Ti$_2$NbAl$_3$ [Cmmm] by PET-OMat-S (machine-learned potential) -> V/N 16.4 Å^3/atom
CaHfV$_2$O$_8$ [I$\bar{4}$m2], neutral missing vanadium atom (site 1 of 2), 36 atoms per supercell by r2SCAN -> average outward displacement of the defect's nearest neighbors -0.255 angstrom, largest displacement magnitude among host-lattice atoms 0.828 angstrom
RuCo$_5$ [P$\bar{3}$m1], iridium-on-cobalt substitution (site 4 of 5), x_Ir = 10% by r2SCAN -> DOS near E$_F$ (about ±0.4 eV) 0.903 states/eV per atom, electron spin polarization in an energy window around E$_F$ -43.39 %, net spin magnetic moment per cell 16.58 μ_B, maximum site-projected spin moment 1.991 μ_B
MgScNi$_4$ [F$\bar{4}$3m], neutral scandium-on-nickel antisite defect, 24 atoms per supercell by SCAN+rVV10 -> DOS near E$_F$ (about ±0.4 eV) 0.670 states/eV per atom
L12 NbRu3 [Pm-3m], (311) surface, 3.5 Å film by HSE06 (remark: doubtful: it includes the strain energy of another functional's geometry) -> E$_{surf}$ 3.10 J m-2
VW5Mo6 [Immm], (001) surface, 6.6 Å film by r2SCAN -> average nearest-neighbor distance 2.656 angstrom, z$_{max}$ − z$_{min}$ of the slab's atomic positions 4.345 angstrom, shortest interatomic contact 2.626 angstrom
NiPdAl2 [P21] by RPA@r2SCAN -> enthalpy of mixing ΔH$_{mix}$ from the P213 end members PdAl and NiAl 4.045 meV/atom
Al3GaP2As2 [P-1] by HSEsol -> hole effective mass m$_h$* harmonically averaged over directions 0.214 m₀
SrN$_6$ [Fddd], oxygen-on-nitrogen substitution (3-fold site), 1-in-36 replacement by SCAN+rVV10 -> computed largest spacing between adjacent energy levels near the Fermi level 1.923 eV, computed energy of the lowest unoccupied state relative to the highest occupied state 1.923 eV
Cd$_2$HgSe$_2$Te [P3m1], antimony-on-tellurium substitution, 1-in-4 replacement by PBEsol (remark: doubtful: the moment doesn't fit the electron count, so bands are partly filled on this k-mesh) -> net spin magnetic moment per cell 0.666 μ_B, maximum site-projected spin moment 0.129 μ_B
Sr$_2$Pd$_4$Zn$_3$In [P$\bar{4}$m2] by PBEsol -> DOS near E$_F$ (about ±0.4 eV) 0.366 states/eV per atom
CoGe$_2$(100) surface [C2/m], 10.8 Å slab by HSE06 -> DOS near E$_F$ (about ±0.2 eV) 0.345 states/eV per atom
CaPt$_2$AuO$_6$ [C2/m], fluorine-on-oxygen substitution (3-fold site), 1-in-18 replacement by LDA -> DOS near E$_F$ (about ±0.4 eV) 0.310 states/eV per atom
Sn$_4$GeSi$_9$ [Cm], neutral missing tin atom (site 1 of 4), relative to the pure elements, supercell of 42 atoms by HSE06 (remark: doubtful: it includes the strain energy of another functional's geometry) -> E$_f$ -0.18 eV
MgBi2O6 [P42/mnm], Li substituting for Bi, 1 in 8 by vdW-DF -> net spin magnetic moment per cell 4 μ_B, maximum site-projected spin moment 0.656 μ_B
Mg3BN3 [P63/mmc], Cr substituting for Mg (4-fold site), 1 in 18 by vdW-DF2 -> net spin magnetic moment per cell 3.999 μ_B, maximum site-projected spin moment 3.309 μ_B
FeCoPd$_2$P$_2$ [P$\bar{4}$m2], arsenic-on-phosphorus substitution, 1-in-8 replacement by r2SCAN+SOC -> DOS near E$_F$ (about ±0.4 eV) 0.571 states/eV per atom
Ga$_3$PSb$_2$ [R3], neutral interstitial oxygen atom, 24 atoms per supercell by r2SCAN -> largest displacement magnitude among host-lattice atoms 0.425 angstrom
La4AgZn3 [P4/mmm], Y substituting for La (next to 4 Ag, 6 La and 4 Zn), 1 in 16 by PBEsol -> DOS near E$_F$ (about ±0.4 eV) 0.954 states/eV per atom
HfZrSi$_4$C$_6$ [Cm] by r2SCAN -> hole effective mass m$_h$* harmonically averaged over directions 0.861 m₀, polycrystalline shear modulus in the Voigt-Reuss-Hill approximation 76.60 GPa, E$_{VRH}$ 202.8 GPa, enthalpy of mixing ΔH$_{mix}$ from the Imm2 end members ZrSi$_2$C$_3$ and HfSi$_2$C$_3$ 0.580 meV/atom, Voigt-Reuss-Hill Poisson ratio ν$_{VRH}$ 0.324, longitudinal sound speed in the polycrystalline material 7.509 km/s
ZrTaSn2S8 [P2/m], neutral S vacancy (site 1 of 4), 24-atom cell, from the pure elements by HSE06+D3(BJ) (remark: doubtful: it includes the strain energy of another functional's geometry) -> E$_f$ 2.28 eV
MgRuO4 [P21/c], (001) surface, 5.0 Å film by r2SCAN -> ionization potential (IP) 5.60 eV
Al$_4$HfZr$_2$C$_6$(10$\bar{1}$1) surface [R$\bar{3}$m], 8.6 Å slab by r2SCAN -> computed E$_{gap}$ 0.00 eV
Cd$_3$Zn$_3$S$_4$Te$_2$ [Cm], neutral cadmium-on-tellurium antisite defect (next to 1 Cd and 3 Zn), relative to the pure elements, supercell of 36 atoms by r2SCAN+D4+SOC (remark: doubtful: it includes the strain energy of another functional's geometry) -> E$_f$ 2.32 eV